Simulation summary

With LAK on r2SCAN geometries, we obtain for an O atom (bonded to 3 Ga at 1.81 to 1.98 Å) in a-Ga2O3 (sample 5, generated by quenching, no defect introduced) (remark: such values missed their lab check; a learned potential made the glass) a quadrupole coupling C_Q of ¹⁷O of 5.49 MHz.
With LAK on r2SCAN geometries, we obtain for an O atom (bonded to 4 In; 3.67 Å from the defect) at interstitial H (charge -1; as H on metal; nearest metals In at 1.9 Å, In at 2.0 Å, In at 2.8 Å, In at 3.3 Å and In at 3.6 Å) in amorphous In2O3 (remark: such values missed their lab check; a learned potential made the glass; usually not the lowest form at this charge; the sign means little, as η is near 1) a quadrupole coupling C_Q of ¹⁷O of 1.16 MHz.
Calculations on an O atom (bonded to 1 In and 2 Ga; 2.59 Å from the defect) at interstitial H (charge -1; as H on metal; nearest metals Ga at 1.7 Å, In at 1.9 Å, In at 2.4 Å, Ga at 2.9 Å and Ga at 3.4 Å) in amorphous In-Ga-O with In:Ga = 1:2 with LAK on r2SCAN geometries (remark: such values missed their lab check; a learned potential made the glass; usually not the lowest form at this charge) yield a quadrupole coupling C_Q of ¹⁷O of 4.98 MHz.
Calculations on an O atom (bonded to 2 In and 2 Zn; 3.64 Å from the defect) (the higher in coupling of 2 such) at an O vacancy with one H 3.2 Å away (charge -1; as H on metal; the missing O was bonded to 1 In, 1 Ga and 1 Zn; the metals nearest to the vacant site are In at 1.7 Å, In at 2.0 Å, In at 2.3 Å, Zn at 2.3 Å and Zn at 3.7 Å) in In-Ga-Zn oxide (amorphous, 5:1:6 metal atomic ratio) with LAK on r2SCAN geometries (remark: such values missed their lab check; a learned potential made the glass; the structure isn't a minimum in HSE06; metals trap two of the electrons, and in HSE06 such forms are almost never as stable as charge +1) yield a quadrupole coupling C_Q of ¹⁷O of -3.07 MHz.
Calculations on an O atom (bonded to 3 Ga at 1.81 to 2.08 Å) in In-Ga-Zn oxide (amorphous, 1:4:1 metal atomic ratio) (sample 4, generated by quenching, no defect introduced) with LAK on r2SCAN geometries (remark: such values missed their lab check; a learned potential made the glass) yield a quadrupole coupling C_Q of ¹⁷O of 4.91 MHz.
With LAK on r2SCAN geometries, we obtain for an O atom (bonded to 2 In and 1 Ga at 1.82 to 2.16 Å) in In-Ga-Zn oxide (amorphous, 1:2:1 metal atomic ratio) (sample 7, generated by quenching, no defect introduced) (remark: such values missed their lab check; a learned potential made the glass) a quadrupole coupling C_Q of ¹⁷O of 4.95 MHz.
With LAK on r2SCAN geometries, we obtain for an O atom (bonded to 4 In at 2.11 to 2.26 Å) in amorphous In-Ga-O with In:Ga = 2:1 (sample 6, generated by quenching, no defect introduced) (remark: such values missed their lab check; a learned potential made the glass) a quadrupole coupling C_Q of ¹⁷O of 1.37 MHz.
Calculations on an O atom (bonded to 1 In, 1 Ga and 1 Zn; 3.72 Å from the defect) at interstitial H (charge -1; as H on metal; nearest metals Ga at 1.8 Å, In at 2.1 Å, Ga at 2.5 Å, Zn at 2.6 Å and Ga at 2.6 Å) in In-Ga-Zn oxide (amorphous, 1:3:2 metal atomic ratio) with LAK on r2SCAN geometries (remark: such values missed their lab check; a learned potential made the glass; usually not the lowest form at this charge) yield a quadrupole coupling C_Q of ¹⁷O of 3.77 MHz.
With r2SCAN with semicore states, we obtain for an O atom (bonded to 1 Ga and 2 Zn at 1.83 to 2.01 Å) in amorphous Ga-Zn-O with Ga:Zn = 1:2 (sample 6, generated by quenching, no defect introduced) (remark: such values missed their lab check; a learned potential made the glass) a quadrupole coupling C_Q of ¹⁷O of 3.95 MHz.
Calculations on an O atom (bonded to 2 In and 2 Zn; to 3 In and 1 Zn without the defect; 2.94 Å from the defect) at an O vacancy (charge +2; the missing O was bonded to 2 In and 2 Zn; nearest metals In at 2.4 Å, In at 2.4 Å, Zn at 2.5 Å, Zn at 2.5 Å and Zn at 2.8 Å) in amorphous In-Zn-O with In:Zn = 1:2 with HSE06 on r2SCAN geometries (remark: such values missed their lab check; a learned potential made the glass; includes a lasting rearrangement of the glass) yield a quadrupole coupling C_Q of ¹⁷O of -1.66 MHz.
With LAK on r2SCAN geometries, we obtain for an O atom (bonded to 1 Ga and 3 Zn; 3.42 Å from the defect) at interstitial H (charge +1; as a hydroxyl; nearest metals Zn at 2.4 Å, Zn at 2.4 Å, Zn at 2.5 Å, Ga at 2.6 Å and Zn at 2.6 Å) in In-Ga-Zn oxide (amorphous, 1:3:6 metal atomic ratio) (remark: such values missed their lab check; a learned potential made the glass; the sign means little, as η is near 1) a quadrupole coupling C_Q of ¹⁷O of 2.42 MHz.
Calculations on an O atom (bonded to 4 In; 3.12 Å from the defect) at an O vacancy (charge 0; the missing O was bonded to 1 In and 2 Zn; nearest metals Zn at 1.7 Å, In at 1.8 Å, Zn at 2.4 Å, In at 3.5 Å and In at 3.5 Å) in amorphous In-Zn oxide (In:Zn = 2:1) with LAK on r2SCAN geometries (remark: such values missed their lab check; a learned potential made the glass; includes a lasting rearrangement of the glass) yield a quadrupole coupling C_Q of ¹⁷O of 2.31 MHz.
Calculations on an O atom (bonded to 2 Ga and 2 Zn; 2.85 Å from the defect) at interstitial H (charge -1; as a hydroxyl; nearest metals Zn at 2.3 Å, Zn at 2.5 Å, Zn at 2.6 Å, Zn at 2.6 Å and Ga at 2.8 Å) in amorphous Ga-Zn-O with Ga:Zn = 1:1 with LAK on r2SCAN geometries (remark: such values missed their lab check; a learned potential made the glass; metals trap two of the electrons) yield a quadrupole coupling C_Q of ¹⁷O of 3.13 MHz.
Calculations on an O atom (bonded to 1 In and 2 Ga; 3.38 Å from the defect) at interstitial H (charge -1; as H on metal; nearest metals In at 1.8 Å, Ga at 2.5 Å, Ga at 2.7 Å, Ga at 2.9 Å and Ga at 3.0 Å) in amorphous In-Ga-O with In:Ga = 1:5 with LAK on r2SCAN geometries (remark: such values missed their lab check; a learned potential made the glass; usually not the lowest form at this charge) yield a quadrupole coupling C_Q of ¹⁷O of 4.84 MHz.
With LAK on r2SCAN geometries, we obtain for an O atom (bonded to 4 In at 2.11 to 2.31 Å) in amorphous In-Ga-O with In:Ga = 3:1 (sample 5, generated by quenching, no defect introduced) (remark: such values missed their lab check; a learned potential made the glass) a quadrupole coupling C_Q of ¹⁷O of -2.14 MHz.
Calculations on an O atom (bonded to 1 In and 3 Zn; 3.39 Å from the defect) at interstitial H (charge -1; as a hydroxyl; nearest metals Zn at 2.4 Å, Zn at 2.4 Å, Zn at 2.7 Å, Zn at 2.8 Å and Zn at 2.9 Å) in amorphous In-Zn-O with In:Zn = 1:3 with LAK on r2SCAN geometries (remark: such values missed their lab check; a learned potential made the glass; it may ionize in a larger cell; metals trap two of the electrons, and in HSE06 such forms are almost never as stable as charge +1; includes a lasting rearrangement of the glass) yield a quadrupole coupling C_Q of ¹⁷O of -2.05 MHz.